Computed values

Compound; System; Theory; Remark; Result
the aqueous equilibrium [VO2Cl(H2O)3] ⇌ [VO2Cl(OH)]⁻ + 2 H2O + H⁺; -; ωB97M-V/C-PCM//B3LYP-D4 with no outer waters and a literature proton hydration energy; the same calculation in ωB97M-V/SMD missed its lab check; pKa at 25 °C -7.4
acid dissociation [Fe(C4H5O6)(H2O)4]²⁺ ⇌ [Fe(C4H4O6)(H2O)4]⁺ + H⁺ in water; ligand, in any protonation state: L-tartrate; r²SCAN-D4/SMD//B3LYP-D4 with no outer waters and a literature proton hydration energy; "the same calculation in ωB97M-V/SMD missed its lab check; the method's mean absolute error on like measurements is 4.0 log units"; pKa at 25 °C -8.0
acid dissociation [Fe(OH)(H2O)5]⁺ ⇌ [Fe(OH)2(H2O)4] + H⁺ in water; -; ωB97M-V/SMD//B3LYP-D4 with 12 explicit outer waters; "this method missed its lab check; the method's mean absolute error on like measurements is 1.6 log units"; "pKa at 25 °C 10.0; standard Gibbs energy of reaction at 25 °C 57.2 kJ/mol"
acid dissociation [Ni(C3H4N2)(H2O)5]²⁺ ⇌ [Ni(C3H4N2)(OH)(H2O)4]⁺ + H⁺ in water; ligand, in any protonation state: imidazole; PBE0-D3(BJ)/SMD//B3LYP-D4 with no outer waters and a literature proton hydration energy; "the same calculation in ωB97M-V/SMD missed its lab check; the method's mean absolute error on like measurements is 4.1 log units"; pKa at 25 °C 14.5
reaction [NbOF3(OH)(H2O)]⁻(aq) ⇌ [NbOF3(OH)2]²⁻(aq) + H⁺(aq); -; PBE0-D3(BJ)/SMD//B3LYP-D4 with 12 explicit outer waters; "the same calculation in ωB97M-V/SMD missed its lab check; the method's mean absolute error on like measurements is 2.2 log units"; pKa at 25 °C 5.7
acid dissociation [CrO2F(OH)] ⇌ [CrO3F]⁻ + H⁺ in water; -; r²SCAN-D4/SMD//B3LYP-D4 with no outer waters and a literature proton hydration energy; "the same calculation in ωB97M-V/SMD missed its lab check; the method's mean absolute error on like measurements is 4.0 log units"; pKa at 25 °C -7.7
the aqueous equilibrium [Zr(C2H3O2)(OH)3(H2O)2] ⇌ [Zr(C2H3O2)(OH)4(H2O)]⁻ + H⁺; ligand, in any protonation state: acetate; PBE0-D3(BJ)/SMD//B3LYP-D4 with no outer waters and a literature proton hydration energy; "the same calculation in ωB97M-V/SMD missed its lab check; the method's mean absolute error on like measurements is 4.1 log units"; pKa at 25 °C 9.1
loss of H⁺ from the monoanion C6H5O2⁻ to form the dianion C6H4O2²⁻ in water; ligand, in any protonation state: catecholate; r²SCAN-D4/SMD//B3LYP-D4 with 12 explicit outer waters; the method's mean absolute error on like measurements is 2.0 log units; pKa at 25 °C 10.1
acid dissociation [Cu(H2PO4)(H2O)4]⁺ ⇌ [Cu(HPO4)(H2O)4] + H⁺ in water; ligand, in any protonation state: phosphate; ωB97M-V/SMD//B3LYP-D4 with 12 explicit outer waters; "this method missed its lab check; the method's mean absolute error on like measurements is 1.6 log units"; "pKa at 25 °C -0.1; standard Gibbs energy of reaction at 25 °C -0.7 kJ/mol"
dissociation of [HfCl(OH)(H2O)6]²⁺ into [HfCl(OH)2(H2O)4]⁺, H2O and H⁺ in water; -; PBE0-D3(BJ)/SMD//B3LYP-D4 with 12 explicit outer waters; "the same calculation in ωB97M-V/SMD missed its lab check; the method's mean absolute error on like measurements is 2.2 log units"; pKa at 25 °C -2.3
acid dissociation equilibrium C6H8O7 ⇌ H⁺ + C6H7O7⁻ in aqueous solution; ligand, in any protonation state: citrate; PBE0-D3(BJ)/SMD//B3LYP-D4 with 12 explicit outer waters; the method's mean absolute error on like measurements is 1.6 log units; pKa at 25 °C 1.9
acid dissociation [FeF2(H2O)4]⁺ ⇌ [FeF2(OH)(H2O)3] + H⁺ in water; -; PBE0-D3(BJ)/SMD//B3LYP-D4 with 12 explicit outer waters; "the same calculation in ωB97M-V/SMD missed its lab check; the method's mean absolute error on like measurements is 2.2 log units"; pKa at 25 °C 3.8
acid dissociation [Ru(OH)4(H2O)2] ⇌ [Ru(OH)5(H2O)]⁻ + H⁺ in water; -; PBE0-D3(BJ)/SMD//B3LYP-D4 with no outer waters and a literature proton hydration energy; "the same calculation in ωB97M-V/SMD missed its lab check; the method's mean absolute error on like measurements is 4.1 log units"; pKa at 25 °C 9.2
the aqueous equilibrium [PdCl3(H2O)]⁻ ⇌ [PdCl3(OH)]²⁻ + H⁺; -; LC-ωPBE-D3(BJ)/SMD//B3LYP-D4 with no outer waters and a literature proton hydration energy; "the same calculation in ωB97M-V/SMD missed its lab check; the method's mean absolute error on like measurements is 4.1 log units"; pKa at 25 °C 12.8
the aqueous equilibrium [Ta(C4H4O6)(OH)3(H2O)] ⇌ [Ta(C4H3O6)(OH)3]⁻ + H2O + H⁺; ligand, in any protonation state: L-tartrate; LC-ωPBE-D3(BJ)/SMD//B3LYP-D4 with no outer waters and a literature proton hydration energy; "the same calculation in ωB97M-V/SMD missed its lab check; the method's mean absolute error on like measurements is 4.1 log units"; pKa at 25 °C 0.5
the aqueous equilibrium [Si(H3SiO4)(OH)3] ⇌ [Si(H2SiO4)(OH)3]⁻ + H⁺; ligand, in any protonation state: silicate; DLPNO-CCSD(T)/CBS//B3LYP-D4 plus ωB97M-V/SMD solvation with no outer waters and a literature proton hydration energy; "the same calculation in ωB97M-V/SMD missed its lab check; the method's mean absolute error on like measurements is 4.4 log units"; pKa at 25 °C 12.1
dissociation of [Cu(C2H7NO)(H2O)4]²⁺ into [Cu(C2H7NO)(OH)(H2O)2]⁺, H2O and H⁺ in water; ligand, in any protonation state: ethanolamine; r²SCAN-D4/SMD//B3LYP-D4 with 12 explicit outer waters; "the same calculation in ωB97M-V/SMD missed its lab check; the method's mean absolute error on like measurements is 2.6 log units"; pKa at 25 °C 3.3
acid dissociation [Fe(OH)2(H2O)4]⁺ ⇌ [Fe(OH)3(H2O)3] + H⁺ in water; -; ωB97M-V/SMD//B3LYP-D4 with 12 explicit outer waters; "this method missed its lab check; the method's mean absolute error on like measurements is 1.6 log units"; "pKa at 25 °C 6.8; standard Gibbs energy of reaction at 25 °C 38.9 kJ/mol"
acid dissociation [Cu(C6H4O2)(H2O)2] ⇌ [Cu(C6H4O2)(OH)(H2O)]⁻ + H⁺ in water; ligand, in any protonation state: catecholate; r²SCAN-D4/SMD//B3LYP-D4 with no outer waters and a literature proton hydration energy; "the same calculation in ωB97M-V/SMD missed its lab check; the method's mean absolute error on like measurements is 4.0 log units; a ligand is largely a radical, so the oxidation state is only formal"; pKa at 25 °C 5.2
the aqueous equilibrium [MoO2(C2H3O2)(OH)(H2O)2] ⇌ [MoO3(C2H3O2)]⁻ + 2 H2O + H⁺; ligand, in any protonation state: acetate; ωB97M-V/SMD//B3LYP-D4 with no outer waters and a literature proton hydration energy; "this method missed its lab check; the method's mean absolute error on like measurements is 4.1 log units"; "pKa at 25 °C -2.7; standard Gibbs energy of reaction at 25 °C -15.2 kJ/mol"
the aqueous equilibrium [AsO2(OH)2]⁻ ⇌ [AsO3(OH)]²⁻ + H⁺; -; r²SCAN-D4/SMD//B3LYP-D4 with no outer waters and a literature proton hydration energy; "the same calculation in ωB97M-V/SMD missed its lab check; the method's mean absolute error on like measurements is 4.0 log units"; pKa at 25 °C 13.7
the aqueous equilibrium [VOCl(OH)(H2O)3]⁺ ⇌ [VO2Cl(H2O)3] + H⁺; -; LC-ωPBE-D3(BJ)/SMD//B3LYP-D4 with no outer waters and a literature proton hydration energy; "the same calculation in ωB97M-V/SMD missed its lab check; the method's mean absolute error on like measurements is 4.1 log units"; pKa at 25 °C -5.6
acid dissociation [Co(NH3)(H2O)5]²⁺ ⇌ [Co(NH3)(OH)(H2O)4]⁺ + H⁺ in water; -; PBE0-D3(BJ)/SMD//B3LYP-D4 with no outer waters and a literature proton hydration energy; "the same calculation in ωB97M-V/SMD missed its lab check; the method's mean absolute error on like measurements is 4.1 log units; a structure keeps a stray imaginary mode"; pKa at 25 °C 11.2
the aqueous equilibrium C5H2F6O2 ⇌ C5HF6O2⁻ + H⁺; ligand, in any protonation state: hexafluoroacetylacetonate; PBE0-D3(BJ)/SMD//B3LYP-D4 with no outer waters and a literature proton hydration energy; "the same calculation in ωB97M-V/SMD missed its lab check; the method's mean absolute error on like measurements is 3.8 log units"; pKa at 25 °C 1.8
acid dissociation [Fe(NH2OH)(H2O)5]²⁺ ⇌ [Fe(NH2OH)(OH)(H2O)4]⁺ + H⁺ in water; ligand, in any protonation state: hydroxylamine; PBE0-D3(BJ)/SMD//B3LYP-D4 with 12 explicit outer waters; "the same calculation in ωB97M-V/SMD missed its lab check; the method's mean absolute error on like measurements is 2.2 log units"; pKa at 25 °C 8.4
acid dissociation equilibrium C5H9NO2 ⇌ H⁺ + C5H8NO2⁻ in aqueous solution; ligand, in any protonation state: L-prolinate; ωB97M-V/C-PCM//B3LYP-D4 with no outer waters and a literature proton hydration energy; the same calculation in ωB97M-V/SMD missed its lab check; pKa at 25 °C 12.5
acid dissociation [GaCl(H2O)5]²⁺ ⇌ [GaCl(OH)(H2O)4]⁺ + H⁺ in water; -; PBE0-D3(BJ)/SMD//B3LYP-D4 with 12 explicit outer waters; "the same calculation in ωB97M-V/SMD missed its lab check; the method's mean absolute error on like measurements is 2.2 log units"; pKa at 25 °C 0.7
acid dissociation [Cu(C6H6O7)(H2O)3] ⇌ [Cu(C6H5O7)(H2O)3]⁻ + H⁺ in water; ligand, in any protonation state: citrate; PBE0-D3(BJ)/SMD//B3LYP-D4 with 12 explicit outer waters; "the same calculation in ωB97M-V/SMD missed its lab check; the method's mean absolute error on like measurements is 2.2 log units"; pKa at 25 °C 1.7
reaction [Mn(OH)2(H2O)3](aq) ⇌ [Mn(OH)3(H2O)]⁻(aq) + H2O + H⁺(aq); -; PBE0-D3(BJ)/SMD//B3LYP-D4 with no outer waters and a literature proton hydration energy; "the same calculation in ωB97M-V/SMD missed its lab check; the method's mean absolute error on like measurements is 4.1 log units"; pKa at 25 °C 13.8
formation of [MnF2(OH)(H2O)]⁻ from [MnF2(H2O)4] in aqueous solution with release of 2 H2O and one H⁺; -; ωB97M-V/SMD//B3LYP-D4 with no outer waters and a literature proton hydration energy; "this method missed its lab check; the method's mean absolute error on like measurements is 4.1 log units"; "pKa at 25 °C 10.4; standard Gibbs energy of reaction at 25 °C 59.3 kJ/mol"
the aqueous equilibrium [Co(H2O)6]³⁺ ⇌ [Co(OH)(H2O)5]²⁺ + H⁺; -; PBE0-D3(BJ)/SMD//B3LYP-D4 with 12 explicit outer waters; "the same calculation in ωB97M-V/SMD missed its lab check; the method's mean absolute error on like measurements is 2.2 log units"; pKa at 25 °C -0.2
acid dissociation [Y(OH)2(H2O)5]⁺ ⇌ [Y(OH)3(H2O)4] + H⁺ in water; -; ωB97M-V/SMD//B3LYP-D4 with 12 explicit outer waters plus a DLPNO-CCSD(T) correction found without them; "the same calculation in ωB97M-V/SMD missed its lab check; the method's mean absolute error on like measurements is 1.9 log units"; pKa at 25 °C 11.1